When Nb2N3 (Pnma) (ion: Cu, by: interstitial) is calculated with the learned potential PET-MAD (on structures that it relaxed and DFT didn't), the Cu interstitial migration energy Em (machine learning interatomic potential) is 2.84 eV and the 3D migration barrier of interstitial Cu (machine-learning potential) is 4.38 eV.